Within revPBE+D3, orthorhombic LuFeO₃ in Pnma, orthorhombic (remark: in its own antiferromagnetic order) is found to have a net spin moment of 0.00 μB/atom. Measurements on LuFeO3 (Pnma) find a saturation moment per atom of 0.0108 μB (orthoferrite, in a saturating field, weak ferromagnetic moment of canted antiferromagnet).